Simulation summary

LiMg2Ga (Fm-3m), r2SCAN structure; LAK; mean Fermi velocity 7.53 ×10⁵ m/s